Computed values

## SrCuFeO3 (Amm2), (010) surface plane, 3.9 Å thick film
PBE results
density of states N(E) averaged over approximately EF ± 0.2 eV: 0.306 states/eV per atom
spin polarization near EF: 53.08 %
highest spin magnetic moment among all atomic sites: 3.287 μ_B

## CuO, (101) film, about 8 Å thick, with S for the outermost O
r2SCAN results
density of states N(E) averaged over approximately EF ± 0.2 eV: 0.300 states/eV per atom
spin polarization near EF: -2.53 %
highest spin magnetic moment among all atomic sites: 0.534 μ_B

## Ga2NP (R3m)
r2SCAN results
density of states N(E) averaged over approximately EF ± 0.2 eV: 0.060 states/eV per atom

## HfSnS2Se2 (P2/m), sheet, 3 layers
r²SCAN+rVV10 results
remark: doubtful
density of states N(E) averaged over approximately EF ± 0.2 eV: 0.072 states/eV per atom